DFT results

| crystal | space group | system | method | magnetic moment per atom [μB/atom] |
|---|---|---|---|---|
| Rh₈FeCo | Cmmm | - | MS-B86bl | 0.49 |
| (100) Nb₈Co surface | I4/mmm | 9.6 Å slab | DFT-HSE06 | 0.25 |